amorphous InGaZnO4 (a-InGaZnO4), O atom (bonded to 2 Ga and 1 Zn; 2.85 Å from the defect) at interstitial H (charge +1; as a hydroxyl; nearest metals In at 2.4 Å, Zn at 2.5 Å, Zn at 2.6 Å, In at 2.6 Å and Ga at 2.7 Å) by HSE06 on r2SCAN geometries (remark: such values missed their lab check; a learned potential made the glass) -> oxygen-17 quadrupolar coupling C_Q 5.47 MHz
α-quartz SiO2 [P3221, #154], Ag_i center, charge +2, spin 1/2, about C2 symmetry, nucleus: O with 2 Si at 1.63 to 1.66 Å and 1 Ag at 2.50 Å, 2.5 Å from the atom with the most spin, mean of 2 alike by DD-PBE0 on HSE06 geometries -> isotropic part of the ¹⁷O hyperfine tensor -14.5 MHz, ¹⁷O dipolar hyperfine coupling T (A∥ = a_iso + 2T) -3.92 MHz, ¹⁷O quadrupole coupling constant -5.11 MHz, Voronoi spin population of the atom 0.018 electrons